Relaxed structures from a DFT study of Al(CH3)2Cl adsorbed on Al-terminated θ-CuAl2(001) precovered with 3.8 (Cp) per nm²

They can include metastable forms and reference structures, such as a clean host or a free molecule. Learned potentials proposed many of the starting structures, and made any amorphous part.

A slab (Al81C37ClCu30H41), relaxed in rev-vdW-DF2 with the first 60 atoms held:
190
Lattice="13.5152 0 0 0 13.5152 0 0 0 27.5" pbc="T T F"
Al 2.275 0.068 6
Al 5.474 0.428 6
Al 13.447 2.275 6
Al 3.131 2.635 6
Al 7.681 2.771 6
Al 10.88 3.131 6
Al 5.338 4.978 6
Al 8.537 5.338 6
Al 13.087 5.474 6
Al 2.771 5.834 6
Al 10.744 7.681 6
Al 0.428 8.041 6
Al 4.978 8.177 6
Al 8.177 8.537 6
Al 2.635 10.384 6
Al 5.834 10.744 6
Al 10.384 10.88 6
Al 0.068 11.24 6
Al 8.041 13.087 6
Al 11.24 13.447 6
Cu 0 0 7.218
Cu 9.461 1.352 7.218
Cu 5.406 2.703 7.218
Cu 1.352 4.055 7.218
Cu 10.812 5.406 7.218
Cu 6.758 6.758 7.218
Cu 2.703 8.109 7.218
Cu 12.164 9.461 7.218
Cu 8.109 10.812 7.218
Cu 4.055 12.164 7.218
Al 3.987 0.924 8.435
Al 7.186 1.284 8.435
Al 11.736 1.419 8.435
Al 1.419 1.779 8.435
Al 9.393 3.627 8.435
Al 12.591 3.987 8.435
Al 3.627 4.122 8.435
Al 6.826 4.482 8.435
Al 1.284 6.33 8.435
Al 4.482 6.69 8.435
Al 9.033 6.826 8.435
Al 12.232 7.186 8.435
Al 6.69 9.033 8.435
Al 9.889 9.393 8.435
Al 0.924 9.529 8.435
Al 4.122 9.889 8.435
Al 12.096 11.736 8.435
Al 1.779 12.096 8.435
Al 6.33 12.232 8.435
Al 9.529 12.591 8.435
Cu 0 0 9.653
Cu 9.461 1.352 9.653
Cu 5.406 2.703 9.653
Cu 1.352 4.055 9.653
Cu 10.812 5.406 9.653
Cu 6.758 6.758 9.653
Cu 2.703 8.109 9.653
Cu 12.164 9.461 9.653
Cu 8.109 10.812 9.653
Cu 4.055 12.164 9.653
Al 8.513 5.27 10.736
Al 5.513 0.41 10.8
Al 13.46 2.25 10.809
Al 3.103 2.56 10.827
Al 10.902 3.098 10.785
Al 5.005 8.255 10.839
Al 2.601 10.412 10.775
Al 10.386 10.898 10.775
Al 2.21 0.044 10.945
Al 7.682 2.737 10.875
Al 5.351 4.96 10.899
Al 13.089 5.49 10.881
Al 2.778 5.82 10.923
Al 10.725 7.693 10.858
Al 0.43 8.015 10.911
Al 8.215 8.54 10.859
Al 5.833 10.78 10.927
Al 0.026 11.274 10.878
Al 8.061 13.08 10.947
Al 11.234 13.43 10.906
Cu 9.498 1.338 12.048
Cu 6.801 6.757 12.039
Cu 4.011 12.206 12.046
Cu 5.447 2.689 12.147
Cu 1.323 4.044 12.126
Cu 10.78 5.367 12.091
Cu 12.181 9.48 12.086
Cu 2.729 8.126 12.154
Cu 8.101 10.825 12.159
Cu 13.446 13.441 12.24
Al 12.457 3.826 13.021
Al 0.978 9.73 13.023
Al 4.556 6.718 13.051
Al 6.733 8.982 13.136
Al 4.112 0.882 13.155
Al 9.39 3.533 13.184
Al 3.555 3.905 13.159
Al 8.863 6.317 13.249
Al 12.039 7.208 13.165
Al 9.966 9.621 13.209
Al 7.26 1.308 13.288
Al 6.795 4.482 13.298
Al 1.352 6.313 13.288
Al 3.738 10.114 13.311
Al 6.226 12.208 13.278
Al 11.576 1.208 13.45
Al 0.8 1.931 13.412
Al 9.467 12.588 13.403
Al 12.171 11.529 13.541
Al 1.835 12.277 13.465
C 4.732 5.744 14.845
C 10.014 8.387 14.84
C 3.079 0.892 14.904
C 4.878 10.224 14.993
C 1.884 1.847 15.136
C 3.78 4.577 15.098
C 9.033 7.227 15.056
C 11.372 7.72 15.094
C 6.019 9.182 15.081
C 9.28 0.158 15.16
C 8.166 1.233 15.187
C 6.093 5.145 15.197
H 0.197 7.271 15.166
C 5.66 11.549 15.189
C 10.61 0.941 15.303
H 2.135 2.894 15.33
C 1.059 6.602 15.337
C 2.459 13.048 15.305
H 2.755 4.848 15.365
H 8.019 7.51 15.362
H 5.698 8.181 15.401
H 12.16 8.408 15.428
C 8.861 2.492 15.533
H 6.873 5.853 15.501
C 10.22 2.311 15.639
H 4.473 6.552 15.567
H 9.854 9.143 15.64
H 3.179 12.284 15.631
H 5.075 12.396 15.571
H 12.848 12.529 15.604
H 3.869 1.14 15.654
C 12.579 11.463 15.68
H 8.352 3.412 15.815
H 13.491 4.653 15.842
H 7.321 1.002 15.859
H 10.919 3.093 15.947
C 9.747 6.291 15.943
H 2.526 8.254 15.886
H 4.213 10.085 15.879
H 1.148 10.592 15.912
H 11.359 0.5 15.978
C 4.475 3.709 16.045
C 11.078 6.572 15.959
C 7.027 9.827 15.955
C 6.813 11.167 16.014
H 9.141 12.973 15.999
C 5.795 4.043 16.111
C 0.704 5.41 16.14
C 1.112 1.203 16.218
C 2.078 7.297 16.153
C 0.095 10.553 16.186
H 10.402 11.576 16.302
C 1.46 13.412 16.326
C 11.377 11.11 16.421
H 9.27 5.462 16.471
H 11.836 6.018 16.512
H 7.839 9.304 16.46
H 4 2.914 16.618
H 7.418 11.873 16.584
H 0.359 1.715 16.821
H 6.524 3.546 16.75
C 13.06 9.704 17.114
H 1.057 12.714 17.055
C 1.456 5.404 17.285
C 2.301 6.579 17.296
C 11.663 10.042 17.266
H 0.06 8.914 17.658
H 10.935 9.432 17.804
H 12.354 0.264 18.112
H 1.44 4.637 18.059
H 2.995 6.84 18.094
H 9.111 12.715 18.343
H 8.846 10.966 18.582
C 9.373 11.85 18.978
H 0.079 12.883 19.035
C 12.529 13.154 19.002
Al 11.325 11.608 19.106
H 12.34 0.276 19.884
H 8.947 12.045 19.975
Cl 11.933 10.115 20.548

A slab (Al81C37ClCu30H41), relaxed in rev-vdW-DF2 with the first 60 atoms held:
190
Lattice="13.5152 0 0 0 13.5152 0 0 0 27.5" pbc="T T F"
Al 2.275 0.068 6
Al 5.474 0.428 6
Al 13.447 2.275 6
Al 3.131 2.635 6
Al 7.681 2.771 6
Al 10.88 3.131 6
Al 5.338 4.978 6
Al 8.537 5.338 6
Al 13.087 5.474 6
Al 2.771 5.834 6
Al 10.744 7.681 6
Al 0.428 8.041 6
Al 4.978 8.177 6
Al 8.177 8.537 6
Al 2.635 10.384 6
Al 5.834 10.744 6
Al 10.384 10.88 6
Al 0.068 11.24 6
Al 8.041 13.087 6
Al 11.24 13.447 6
Cu 0 0 7.218
Cu 9.461 1.352 7.218
Cu 5.406 2.703 7.218
Cu 1.352 4.055 7.218
Cu 10.812 5.406 7.218
Cu 6.758 6.758 7.218
Cu 2.703 8.109 7.218
Cu 12.164 9.461 7.218
Cu 8.109 10.812 7.218
Cu 4.055 12.164 7.218
Al 3.987 0.924 8.435
Al 7.186 1.284 8.435
Al 11.736 1.419 8.435
Al 1.419 1.779 8.435
Al 9.393 3.627 8.435
Al 12.591 3.987 8.435
Al 3.627 4.122 8.435
Al 6.826 4.482 8.435
Al 1.284 6.33 8.435
Al 4.482 6.69 8.435
Al 9.033 6.826 8.435
Al 12.232 7.186 8.435
Al 6.69 9.033 8.435
Al 9.889 9.393 8.435
Al 0.924 9.529 8.435
Al 4.122 9.889 8.435
Al 12.096 11.736 8.435
Al 1.779 12.096 8.435
Al 6.33 12.232 8.435
Al 9.529 12.591 8.435
Cu 0 0 9.653
Cu 9.461 1.352 9.653
Cu 5.406 2.703 9.653
Cu 1.352 4.055 9.653
Cu 10.812 5.406 9.653
Cu 6.758 6.758 9.653
Cu 2.703 8.109 9.653
Cu 12.164 9.461 9.653
Cu 8.109 10.812 9.653
Cu 4.055 12.164 9.653
Al 5.483 0.405 10.8
Al 13.464 2.245 10.821
Al 3.08 2.541 10.827
Al 7.68 2.831 10.773
Al 10.917 3.106 10.793
Al 13.088 5.464 10.795
Al 10.706 7.688 10.82
Al 0.439 7.982 10.812
Al 5.039 8.261 10.836
Al 8.178 8.565 10.809
Al 2.634 10.399 10.791
Al 0.08 11.228 10.793
Al 8.032 13.085 10.798
Al 5.357 4.977 10.872
Al 8.547 5.395 10.888
Al 2.745 5.807 10.919
Al 10.407 10.857 10.905
Al 11.211 13.407 10.882
Al 2.219 0.023 10.967
Al 5.894 10.778 10.962
Cu 9.434 1.367 12.051
Cu 5.345 2.708 12.114
Cu 1.327 4.062 12.149
Cu 10.763 5.408 12.114
Cu 6.854 6.784 12.125
Cu 2.746 8.069 12.125
Cu 12.204 9.397 12.075
Cu 4.056 12.16 12.076
Cu 8.214 10.858 12.241
Cu 13.424 13.445 12.225
Al 7.075 1.264 13.027
Al 9.287 3.605 13.011
Al 12.501 3.919 13.008
Al 4.536 6.601 12.959
Al 12.323 7.083 13.021
Al 1.055 9.605 12.976
Al 4.108 9.895 13.12
Al 4.027 0.86 13.182
Al 3.527 3.932 13.182
Al 6.807 4.449 13.209
Al 11.561 1.374 13.284
Al 10.063 9.308 13.276
Al 0.806 1.942 13.422
Al 1.364 6.348 13.426
Al 7.357 8.81 13.425
Al 12.567 11.409 13.402
Al 1.846 12.136 13.404
Al 6.284 12.192 13.36
Al 9.028 12.943 13.443
Al 9.156 6.684 13.59
C 4.611 5.548 14.787
C 5.084 9.987 14.908
C 2.995 0.762 14.954
C 5.993 5.095 15.126
C 5.72 11.383 15.139
C 1.777 1.688 15.205
C 3.74 4.389 15.205
H 8.672 5.001 15.22
H 0.629 7.544 15.198
C 6.267 9.031 15.193
C 2.398 12.877 15.24
H 6.752 5.855 15.308
H 4.284 6.462 15.341
H 9.672 10.748 15.326
C 10.973 0.77 15.415
H 11.339 5.124 15.356
C 10.665 10.306 15.396
C 11.943 11.042 15.4
H 11.975 0.353 15.54
H 2.021 2.706 15.529
H 2.704 4.593 15.493
C 1.356 6.768 15.496
H 6.003 8.008 15.502
H 5.014 12.128 15.535
C 9.721 13.499 15.461
C 9.218 5.894 15.582
H 3.127 12.138 15.606
H 3.77 0.963 15.726
H 4.301 9.805 15.675
C 10.651 2.086 15.806
H 11.973 12.059 15.8
C 8.7 0.913 15.884
H 11.361 2.903 15.923
C 10.906 9.014 15.866
C 12.911 10.091 15.926
H 9.742 12.501 15.904
C 9.262 2.18 16.04
C 4.555 3.528 16.021
C 5.867 3.942 15.983
H 13.463 5.047 15.996
C 10.602 5.607 15.996
H 10.15 8.248 16.023
H 7.662 0.653 16.101
H 3 8.215 16.086
C 7.172 9.773 16.063
H 0.447 10.31 16.111
C 6.872 11.114 16.057
C 0.934 0.935 16.158
C 12.288 8.88 16.171
C 1.284 13.141 16.177
C 0.798 5.661 16.291
C 2.441 7.308 16.32
H 8.751 3.084 16.364
H 7.581 11.884 16.383
H 6.69 3.449 16.499
H 4.191 2.673 16.588
H 12.746 7.986 16.584
H 8.023 9.32 16.579
H 0.129 1.389 16.741
C 8.616 6.526 16.769
H 0.817 12.376 16.799
H 7.574 6.829 16.871
C 10.799 6.055 17.278
C 1.549 5.519 17.435
C 2.555 6.551 17.462
H 3.585 10.625 17.738
H 11.733 6.01 17.837
C 9.564 6.623 17.758
Cl 5.61 13.475 17.952
H 1.418 4.749 18.195
H 4.563 9.195 18.164
Al 6.042 11.328 18.214
H 3.276 6.704 18.264
C 4.399 10.262 18.387
H 9.416 7.064 18.744
H 8.539 11.538 18.88
H 7.915 9.93 19.315
C 7.661 11.003 19.28
H 4.025 10.318 19.424
H 7.534 11.34 20.321

A slab (Al81C37ClCu30H41), relaxed in rev-vdW-DF2 with the first 60 atoms held:
190
Lattice="13.5152 0 0 0 13.5152 0 0 0 27.5" pbc="T T F"
Al 2.275 0.068 6
Al 5.474 0.428 6
Al 13.447 2.275 6
Al 3.131 2.635 6
Al 7.681 2.771 6
Al 10.88 3.131 6
Al 5.338 4.978 6
Al 8.537 5.338 6
Al 13.087 5.474 6
Al 2.771 5.834 6
Al 10.744 7.681 6
Al 0.428 8.041 6
Al 4.978 8.177 6
Al 8.177 8.537 6
Al 2.635 10.384 6
Al 5.834 10.744 6
Al 10.384 10.88 6
Al 0.068 11.24 6
Al 8.041 13.087 6
Al 11.24 13.447 6
Cu 0 0 7.218
Cu 9.461 1.352 7.218
Cu 5.406 2.703 7.218
Cu 1.352 4.055 7.218
Cu 10.812 5.406 7.218
Cu 6.758 6.758 7.218
Cu 2.703 8.109 7.218
Cu 12.164 9.461 7.218
Cu 8.109 10.812 7.218
Cu 4.055 12.164 7.218
Al 3.987 0.924 8.435
Al 7.186 1.284 8.435
Al 11.736 1.419 8.435
Al 1.419 1.779 8.435
Al 9.393 3.627 8.435
Al 12.591 3.987 8.435
Al 3.627 4.122 8.435
Al 6.826 4.482 8.435
Al 1.284 6.33 8.435
Al 4.482 6.69 8.435
Al 9.033 6.826 8.435
Al 12.232 7.186 8.435
Al 6.69 9.033 8.435
Al 9.889 9.393 8.435
Al 0.924 9.529 8.435
Al 4.122 9.889 8.435
Al 12.096 11.736 8.435
Al 1.779 12.096 8.435
Al 6.33 12.232 8.435
Al 9.529 12.591 8.435
Cu 0 0 9.653
Cu 9.461 1.352 9.653
Cu 5.406 2.703 9.653
Cu 1.352 4.055 9.653
Cu 10.812 5.406 9.653
Cu 6.758 6.758 9.653
Cu 2.703 8.109 9.653
Cu 12.164 9.461 9.653
Cu 8.109 10.812 9.653
Cu 4.055 12.164 9.653
Al 8.524 5.27 10.743
Al 5.494 0.407 10.8
Al 13.402 2.267 10.846
Al 7.691 2.756 10.829
Al 13.113 5.483 10.773
Al 10.7 7.688 10.842
Al 0.456 8.03 10.805
Al 4.966 8.175 10.755
Al 5.79 10.734 10.757
Al 0.139 11.234 10.792
Al 8.004 13.12 10.829
Al 11.216 13.377 10.76
Al 3.105 2.555 10.86
Al 10.858 3.111 10.915
Al 5.35 4.997 10.925
Al 8.195 8.574 10.869
Al 2.685 10.345 10.883
Al 10.295 10.761 10.947
Al 2.267 0.002 10.985
Al 2.77 5.827 10.995
Cu 10.83 5.402 12.044
Cu 9.457 1.321 12.121
Cu 5.439 2.708 12.087
Cu 1.361 4.056 12.137
Cu 6.852 6.807 12.055
Cu 12.191 9.431 12.117
Cu 7.955 10.89 12.114
Cu 13.502 13.509 12.144
Cu 2.67 8.043 12.197
Cu 4.048 12.061 12.167
Al 12.432 7.102 12.931
Al 6.381 9.103 12.946
Al 0.996 9.727 13.006
Al 11.987 11.75 12.989
Al 4.124 0.865 13.081
Al 3.651 4.017 13.128
Al 12.59 3.971 13.056
Al 7.203 1.405 13.182
Al 6.915 4.472 13.22
Al 8.96 6.429 13.19
Al 4.636 6.904 13.189
Al 9.427 12.528 13.198
Al 1.192 1.844 13.262
Al 9.465 3.571 13.341
Al 11.52 0.895 13.372
Al 6.168 12.025 13.374
Al 1.794 12.233 13.469
Al 1.306 6.25 13.572
H 9.265 9.037 13.555
Al 3.804 9.847 13.602
Al 11.39 9.522 14.425
C 9.436 8.733 14.612
C 3.194 0.858 14.869
C 11.954 3.22 14.854
C 4.893 5.822 14.906
H 10.686 6.838 14.875
C 9.7 7.306 15.006
C 2.04 1.854 15.14
C 10.526 3.731 15.137
C 4.025 4.573 15.092
C 6.297 5.262 15.088
C 11.825 1.717 15.197
H 5.622 10.912 15.189
C 2.518 13.038 15.243
H 2.349 2.891 15.308
H 2.957 8.417 15.272
H 10.459 4.801 15.375
H 7.078 5.978 15.363
Al 7.086 0.111 15.469
H 12.762 1.23 15.504
H 1.222 4.734 15.514
H 3.035 4.762 15.502
H 7.955 10.149 15.472
H 0.001 11.587 15.513
H 3.206 12.228 15.517
H 3.998 1.047 15.621
H 12.652 3.663 15.599
C 1.044 5.816 15.647
C 8.465 9.194 15.553
C 3.515 9.305 15.626
C 5.925 11.906 15.575
Cl 9.109 12.54 15.553
H 12.284 5.672 15.672
H 4.683 6.542 15.726
C 4.84 3.649 15.883
C 6.142 4.057 15.895
H 5.581 8.4 15.98
H 5 12.326 15.999
C 13.183 6.085 16.117
H 13.117 8.996 16.14
C 10.746 1.677 16.202
C 10.016 2.82 16.172
C 9.025 7.106 16.244
C 12.339 9.771 16.208
C 12.738 11.187 16.16
C 1.33 1.239 16.281
C 1.607 13.427 16.339
H 4.452 2.759 16.375
H 6.965 3.531 16.379
C 4.752 8.99 16.369
H 1.709 10.45 16.382
H 6.566 11.593 16.419
C 8.254 8.234 16.547
C 2.727 10.114 16.566
C 1.891 6.49 16.656
H 2.977 6.488 16.681
H 10.543 0.824 16.844
H 9.144 3.03 16.793
H 9.141 6.221 16.872
H 0.68 1.79 16.964
C 12.024 11.881 17.108
H 1.211 12.732 17.078
C 13.231 6.85 17.25
C 6.83 0.848 17.278
C 11.37 9.698 17.303
H 12.102 12.948 17.305
H 5.823 1.261 17.434
H 7.599 8.344 17.41
H 7.563 1.625 17.535
C 1.095 7.123 17.571
H 10.876 8.79 17.638
C 4.707 9.611 17.59
C 3.449 10.311 17.713
H 12.376 7.189 17.831
C 11.172 10.961 17.808
H 6.962 0.018 17.993
H 5.493 9.599 18.347
H 1.444 7.734 18.402
H 3.13 10.887 18.581
H 10.481 11.228 18.607

A slab (Al81C37ClCu30H41), relaxed in rev-vdW-DF2 with the first 60 atoms held:
190
Lattice="13.5152 0 0 0 13.5152 0 0 0 27.5" pbc="T T F"
Al 2.275 0.068 6
Al 5.474 0.428 6
Al 13.447 2.275 6
Al 3.131 2.635 6
Al 7.681 2.771 6
Al 10.88 3.131 6
Al 5.338 4.978 6
Al 8.537 5.338 6
Al 13.087 5.474 6
Al 2.771 5.834 6
Al 10.744 7.681 6
Al 0.428 8.041 6
Al 4.978 8.177 6
Al 8.177 8.537 6
Al 2.635 10.384 6
Al 5.834 10.744 6
Al 10.384 10.88 6
Al 0.068 11.24 6
Al 8.041 13.087 6
Al 11.24 13.447 6
Cu 0 0 7.218
Cu 9.461 1.352 7.218
Cu 5.406 2.703 7.218
Cu 1.352 4.055 7.218
Cu 10.812 5.406 7.218
Cu 6.758 6.758 7.218
Cu 2.703 8.109 7.218
Cu 12.164 9.461 7.218
Cu 8.109 10.812 7.218
Cu 4.055 12.164 7.218
Al 3.987 0.924 8.435
Al 7.186 1.284 8.435
Al 11.736 1.419 8.435
Al 1.419 1.779 8.435
Al 9.393 3.627 8.435
Al 12.591 3.987 8.435
Al 3.627 4.122 8.435
Al 6.826 4.482 8.435
Al 1.284 6.33 8.435
Al 4.482 6.69 8.435
Al 9.033 6.826 8.435
Al 12.232 7.186 8.435
Al 6.69 9.033 8.435
Al 9.889 9.393 8.435
Al 0.924 9.529 8.435
Al 4.122 9.889 8.435
Al 12.096 11.736 8.435
Al 1.779 12.096 8.435
Al 6.33 12.232 8.435
Al 9.529 12.591 8.435
Cu 0 0 9.653
Cu 9.461 1.352 9.653
Cu 5.406 2.703 9.653
Cu 1.352 4.055 9.653
Cu 10.812 5.406 9.653
Cu 6.758 6.758 9.653
Cu 2.703 8.109 9.653
Cu 12.164 9.461 9.653
Cu 8.109 10.812 9.653
Cu 4.055 12.164 9.653
Al 5.476 0.403 10.792
Al 13.441 2.249 10.799
Al 3.076 2.538 10.824
Al 7.677 2.84 10.777
Al 10.897 3.113 10.794
Al 13.082 5.487 10.814
Al 10.695 7.696 10.817
Al 0.429 8.007 10.806
Al 5.039 8.265 10.841
Al 8.167 8.568 10.808
Al 2.634 10.397 10.802
Al 0.087 11.231 10.791
Al 8.025 13.087 10.794
Al 5.374 4.978 10.888
Al 8.554 5.403 10.894
Al 2.776 5.801 10.887
Al 10.393 10.866 10.899
Al 11.203 13.414 10.88
Al 2.218 0.019 10.965
Al 5.884 10.784 10.976
Cu 9.418 1.367 12.056
Cu 5.34 2.712 12.116
Cu 1.31 4.045 12.118
Cu 10.778 5.431 12.13
Cu 6.855 6.782 12.115
Cu 2.728 8.079 12.132
Cu 12.18 9.423 12.06
Cu 4.046 12.154 12.09
Cu 8.182 10.866 12.244
Cu 13.415 13.458 12.212
Al 7.052 1.245 13.014
Al 9.271 3.618 13.008
Al 12.48 3.889 12.993
Al 4.532 6.64 12.966
Al 1.01 9.598 13.011
Al 12.245 7.184 13.12
Al 4.02 0.861 13.178
Al 3.5 3.924 13.173
Al 6.789 4.462 13.244
Al 1.204 6.339 13.215
Al 4.062 9.903 13.174
Al 11.54 1.359 13.298
Al 10.04 9.343 13.282
Al 0.798 1.941 13.397
Al 7.346 8.807 13.425
Al 12.491 11.457 13.352
Al 1.817 12.139 13.403
Al 6.243 12.172 13.431
Al 9.005 12.932 13.444
Al 9.15 6.693 13.593
C 4.604 5.638 14.773
C 2.975 0.793 14.946
C 5.08 9.964 14.945
C 5.977 5.122 15.119
C 1.77 1.735 15.183
C 3.688 4.489 15.151
H 8.673 5.004 15.238
C 6.281 9.028 15.183
C 2.358 12.922 15.236
C 5.673 11.355 15.254
C 10.907 0.782 15.44
H 2.656 4.739 15.428
H 11.347 5.097 15.35
H 6.741 5.867 15.35
H 4.325 6.53 15.379
C 10.627 10.304 15.363
H 9.619 10.717 15.409
C 11.886 11.069 15.36
H 2.009 2.76 15.488
H 6.016 8.005 15.488
C 9.666 13.496 15.471
H 11.913 0.379 15.585
C 9.232 5.896 15.578
H 1.626 7.908 15.612
H 4.953 12.091 15.643
H 3.053 12.158 15.609
H 3.751 1.002 15.719
C 10.932 8.984 15.721
H 4.293 9.735 15.7
C 10.564 2.099 15.806
H 13.377 5.867 15.824
C 12.907 10.119 15.759
H 11.918 12.075 15.782
C 8.628 0.904 15.863
H 11.262 2.926 15.927
H 10.199 8.2 15.893
C 12.333 8.865 15.917
H 9.68 12.496 15.909
H 7.587 0.631 16.038
C 9.169 2.18 16.015
C 4.46 3.628 16.022
C 5.781 3.997 16.012
C 10.623 5.615 15.98
H 0.434 10.36 15.972
C 0.901 0.999 16.121
C 7.162 9.77 16.108
C 6.822 11.086 16.135
C 1.231 13.197 16.147
C 1.727 7.017 16.233
H 12.849 7.965 16.235
H 8.638 3.081 16.311
C 0.812 5.952 16.35
H 4.041 2.808 16.602
H 6.573 3.504 16.576
H 7.998 9.315 16.642
H 0.096 1.469 16.691
H 7.334 11.852 16.721
C 8.651 6.562 16.757
H 0.763 12.432 16.767
H 7.613 6.875 16.862
C 10.842 6.104 17.243
C 2.738 6.833 17.238
H 3.724 7.308 17.229
C 1.258 5.082 17.383
Cl 2.518 10.161 17.563
H 0.738 4.189 17.73
C 9.616 6.69 17.725
H 11.783 6.082 17.791
C 2.441 5.597 17.909
H 13.054 8.633 18.562
H 3.036 5.162 18.711
H 9.489 7.163 18.698
Al 2.128 8.305 18.763
C 0.231 8.15 19.267
H 13.441 7.096 19.372
H 4.557 8.147 19.672
C 3.549 8.144 20.119
H 0.077 8.626 20.25
H 3.452 7.219 20.711
H 3.514 8.986 20.829

A slab (Al81C37ClCu30H41), relaxed in rev-vdW-DF2 with the first 60 atoms held:
190
Lattice="13.5152 0 0 0 13.5152 0 0 0 27.5" pbc="T T F"
Al 2.275 0.068 6
Al 5.474 0.428 6
Al 13.447 2.275 6
Al 3.131 2.635 6
Al 7.681 2.771 6
Al 10.88 3.131 6
Al 5.338 4.978 6
Al 8.537 5.338 6
Al 13.087 5.474 6
Al 2.771 5.834 6
Al 10.744 7.681 6
Al 0.428 8.041 6
Al 4.978 8.177 6
Al 8.177 8.537 6
Al 2.635 10.384 6
Al 5.834 10.744 6
Al 10.384 10.88 6
Al 0.068 11.24 6
Al 8.041 13.087 6
Al 11.24 13.447 6
Cu 0 0 7.218
Cu 9.461 1.352 7.218
Cu 5.406 2.703 7.218
Cu 1.352 4.055 7.218
Cu 10.812 5.406 7.218
Cu 6.758 6.758 7.218
Cu 2.703 8.109 7.218
Cu 12.164 9.461 7.218
Cu 8.109 10.812 7.218
Cu 4.055 12.164 7.218
Al 3.987 0.924 8.435
Al 7.186 1.284 8.435
Al 11.736 1.42 8.435
Al 1.42 1.779 8.435
Al 9.393 3.627 8.435
Al 12.592 3.987 8.435
Al 3.627 4.122 8.435
Al 6.826 4.482 8.435
Al 1.284 6.33 8.435
Al 4.482 6.69 8.435
Al 9.033 6.826 8.435
Al 12.232 7.186 8.435
Al 6.69 9.033 8.435
Al 9.888 9.393 8.435
Al 0.924 9.529 8.435
Al 4.122 9.888 8.435
Al 12.096 11.736 8.435
Al 1.779 12.096 8.435
Al 6.33 12.232 8.435
Al 9.529 12.592 8.435
Cu 0 0 9.653
Cu 9.461 1.352 9.653
Cu 5.406 2.703 9.653
Cu 1.352 4.055 9.653
Cu 10.812 5.406 9.653
Cu 6.758 6.758 9.653
Cu 2.703 8.109 9.653
Cu 12.164 9.461 9.653
Cu 8.109 10.812 9.653
Cu 4.055 12.164 9.653
Al 5.476 0.405 10.796
Al 13.456 2.251 10.812
Al 3.075 2.548 10.829
Al 7.674 2.83 10.774
Al 10.908 3.106 10.794
Al 13.085 5.468 10.791
Al 10.705 7.684 10.813
Al 0.441 7.983 10.818
Al 8.175 8.566 10.814
Al 2.643 10.4 10.792
Al 0.083 11.229 10.787
Al 8.027 13.085 10.795
Al 5.352 4.978 10.875
Al 8.541 5.39 10.885
Al 2.744 5.815 10.922
Al 5.043 8.268 10.853
Al 10.404 10.861 10.903
Al 11.206 13.409 10.884
Al 2.218 0.029 10.964
Al 5.89 10.787 10.981
Cu 9.423 1.362 12.052
Cu 5.335 2.709 12.112
Cu 1.316 4.075 12.143
Cu 10.752 5.406 12.11
Cu 6.848 6.776 12.116
Cu 2.751 8.088 12.127
Cu 12.198 9.393 12.08
Cu 4.052 12.168 12.086
Cu 8.2 10.865 12.243
Cu 13.412 13.453 12.221
Al 7.057 1.249 13.015
Al 9.274 3.603 13.006
Al 12.491 3.925 13.006
Al 4.53 6.612 12.964
Al 12.31 7.075 13.024
Al 1.051 9.63 12.965
Al 4.025 0.865 13.188
Al 3.51 3.926 13.19
Al 6.79 4.449 13.223
Al 10.018 9.252 13.212
Al 4.042 9.938 13.191
Al 11.547 1.38 13.29
Al 0.795 1.953 13.407
Al 1.359 6.367 13.423
Al 7.29 8.826 13.413
Al 12.532 11.418 13.379
Al 1.825 12.163 13.404
Al 6.264 12.177 13.42
Al 9.014 12.936 13.447
Al 9.115 6.674 13.584
C 4.601 5.57 14.769
C 2.983 0.786 14.957
C 5.049 10.016 14.967
C 5.985 5.085 15.103
C 1.77 1.725 15.186
C 3.708 4.416 15.184
H 8.645 4.983 15.21
H 0.672 7.653 15.17
C 6.246 9.054 15.172
C 5.695 11.399 15.239
C 2.363 12.909 15.241
H 11.308 5.123 15.322
H 6.731 5.851 15.317
H 9.681 10.745 15.318
C 10.931 0.784 15.433
H 4.307 6.471 15.36
C 11.947 11.074 15.392
H 2.016 2.747 15.495
H 2.682 4.653 15.486
C 1.347 6.837 15.483
H 5.959 8.037 15.483
C 10.68 10.333 15.46
C 9.687 13.502 15.467
H 11.936 0.379 15.569
C 9.185 5.887 15.553
H 3.075 12.158 15.616
H 5 12.157 15.631
H 3.749 0.997 15.738
H 11.974 12.107 15.746
C 10.596 2.1 15.808
H 4.302 9.814 15.768
C 8.655 0.914 15.868
H 11.298 2.923 15.93
C 12.936 10.156 15.95
H 9.702 12.505 15.913
H 7.614 0.644 16.045
C 9.203 2.186 16.024
C 4.508 3.577 16.049
C 5.822 3.965 16.012
H 13.351 5.197 15.952
C 10.572 5.601 15.968
C 10.923 9.068 15.97
H 0.486 10.367 16.042
C 0.909 0.99 16.137
H 3.065 8.179 16.102
C 7.143 9.776 16.108
C 6.835 11.097 16.133
H 10.174 8.302 16.162
C 1.241 13.192 16.163
H 8.68 3.089 16.329
C 0.72 5.754 16.259
C 2.452 7.305 16.323
C 12.317 8.953 16.273
H 4.113 2.753 16.643
H 6.632 3.488 16.562
H 7.969 9.302 16.641
H 0.101 1.458 16.705
C 8.582 6.509 16.748
H 12.794 8.053 16.658
H 7.369 11.851 16.716
H 7.544 6.823 16.846
H 0.749 12.437 16.776
C 10.764 6.034 17.254
C 1.451 5.554 17.406
C 2.514 6.527 17.454
C 9.526 6.593 17.739
H 11.694 5.995 17.821
H 10.644 11.6 18.131
H 1.265 4.789 18.16
H 12.076 12.665 18.165
H 3.239 6.625 18.263
H 1.59 9.241 18.265
H 1.684 11.023 18.285
C 11.606 11.787 18.635
H 9.386 7.03 18.726
C 1.191 10.151 18.742
Al 12.747 10.191 18.664
Cl 11.843 8.509 19.659
H 11.365 12.065 19.675
H 1.507 10.116 19.799
